DFT results

r2SCAN+rVV10 run on SrMn₂Sb₂ (202̄1) surface (P3̄m1), terminated by half a plane of Sr over Mn finished: γ_surf = 0.7 J m⁻²